{"formula": "Na2Cu2TiSe4", "sg": "Cm", "xc": "PBE", "D_calc [g/cm³]": 4.20, "formation energy with respect to competing phases [meV atom⁻¹]": -17, "cohesive energy of the solid [eV/atom]": 3.63}